Computed values

Within HSE06 ΔSCF on r2SCAN+rVV10 geometries, a surface In atom (bonded to 3 O, and to C of the adsorbate; 0.6 Å below the adsorbate-free surface's top heavy atom) beside reacted InEt3 (split into C4H10In (on O) and C2H5 (on In)) on bare a-InGaZnO4 (θ = 0.86 nm⁻²) (remark: its lab check passed, but had no case like this; one small patch, and a learned potential made the glass; other products may be lower) is found to have an In 3d5/2 CLS relative to the substrate component of -0.06 eV.